Simulation summary

a collision-limit estimate on PBE0-D3(BJ) gives the gas-phase reaction Ru(MeCp)(dmpd) → Ru(dmpd) + MeCp (dmpd: 2,4-dimethylpentadienyl) (remark: not checked against measurements) a log10 of an upper bound on the high-pressure rate constant in s⁻¹ (200 °C) of -34.4, a log10 of an upper bound on the high-pressure rate constant in s⁻¹ (300 °C) of -24.6 and a log10 of an upper bound on the high-pressure rate constant in s⁻¹ (400 °C) of -17.8. HSE06 on r2SCAN geometries gives an In atom (neighbours O at 2.10, 2.11, 2.17 and 2.41 Å; nearest metal Zn at 2.98 Å; 2.06 Å from the defect) with the most spin in its sphere at an O vacancy (charge +1; the missing O was bonded to 2 In and 1 Ga; nearest metals In at 2.1 Å, In at 2.2 Å, Ga at 3.0 Å, In at 3.2 Å and Ga at 3.5 Å) in amorphous-phase InGaZnO₄ (remark: not checked against measurements; a learned potential made the glass; it may ionize in a larger cell; this method's Ga and In couplings were 30 to 70% too small in two measured radicals; the isotropic part lacks core polarization; this form is never the stable one in HSE06) an isotropic ¹¹⁵In hyperfine coupling of 4937 MHz, a principal ¹¹⁵In hyperfine value (smallest in size) of 4856 MHz, a principal ¹¹⁵In hyperfine value (middle in size) of 4858 MHz and a principal ¹¹⁵In hyperfine value (largest in size) of 5098 MHz. B2GP-PLYP-D3(BJ)//ωB97X-D3(BJ) gives gaseous TiCl3(NSi2H6) (name: trichloro(disilylamido)titanium) (remark: not checked against measurements) a vertical ionization energy of 10.30 eV, a vertical electron affinity of 1.62 eV, an adiabatic electron affinity of 2.29 eV and an anion vertical detachment energy of 2.76 eV. transition-state theory on optB88-vdW//r2SCAN+rVV10 predicts that the reaction RuO4 → RuO4 (which only trades O with the surface, and is left with no bond to it) on amorphous SiO₂ with a surface F density of 4.1 nm⁻² (1.45 nm² cell, gas at 10 Pa) (remark: r2SCAN+rVV10 missed its lab check on sticking probabilities; a product has no bond to the surface, and might desorb; one patch of a glass that a learned potential made; other bonds change too; the slab has a lower form; with estimated vibrations) has a log10 of the reverse rate constant in s⁻¹ (250 °C) of -7.9. r2SCAN with HSE06 band edges predicts that B on O's site in monoclinic ZrO2 (P21/c) (on the 4e site with 3 Zr + 1 O neighbours at a mean 2.21 Å) (remark: an unsure finite-size correction; the host's gap may be too narrow) has a transition level above valence band (+5/+3) of 3.23 eV and a transition level below conduction band (+5/+3) of 1.98 eV. r²SCAN predicts that interstitial H in amorphous Ga-Zn oxide (Ga:Zn = 1:1) (charge +1, as a hydroxyl whose O is bonded to Zn at 1.95 Å, Zn at 1.95 Å, Zn at 2.35 Å, with the next O 2.48 Å from H) (remark: a learned potential made the glass; this method's wavenumbers just missed their lab check) has a harmonic O-H stretch wavenumber of 3681 cm-1, a O-H bond length of 0.970 Å and a Bader charge of H of 0.59 e. HSE06 gives H interstitial in amorphous In-Ga-O (In:Ga = 2:1) (mean over 3 sites with 3 In around the site) (remark: a learned potential made the glass; not checked against measurements; in r2SCAN it would probably ionise first at some sites) a lowest single-hop barrier (charge -1, H moves among the metals) of 0.72 eV. scalar-relativistic Hartree-Fock predicts that an isolated neutral Ag–Bi atom pair (lowest electronic state found, spin-unrestricted) (remark: unlike r2SCAN's) has a net number of unpaired spins (0.6 Å apart) of 4 and a net number of unpaired spins (1.2 Å apart) of 2. PBEsol predicts that La-doped tetragonal (P42/nmc) Hf₀.₅Zr₀.₅O₂ with La on 18.8% of cation sites and compensating vacancies on 4.69% of O sites (stress-free, one quasi-random Hf13Zr13La6O61 cell) (remark: not checked against measurements; the tetragonal cell is distorted, and is tetragonal only on average; nearer to cubic than to tetragonal) has a shortest edge of the pseudocubic cell of 5.175 Å, a middle edge of the pseudocubic cell of 5.184 Å and a longest edge of the pseudocubic cell of 5.192 Å. r2SCAN on PBEsol geometries gives random vacancies on the Ti sublattice of cubic titanium nitride (Fm3̄m) (12.0 per 100 lattice sites, or 24% of the Ti sites) a rough share of the projected density of states at the Fermi level (on Ti) of 82 % and a rough share of the projected density of states at the Fermi level (on N) of 19 %. r2SCAN on HSE06 geometries predicts that interstitial H next to interstitial N in wurtzite AlN (P63mc) (charge +1, spin 1/2, about C1 symmetry, nucleus: N with 1 N at 1.34 Å and 2 Al at 1.85 to 1.86 Å, part of the defect and with the most spin) has a quadrupole coupling eQVzz/h of ¹⁴N of -4.97 MHz and a net spin on the atom (in its Voronoi cell) of 0.623 electrons. LAK gives Pd2PbBi (Cmc21) (r2SCAN structure, axes b < a < c) a mean Fermi velocity of 6.40 ×10⁵ m/s.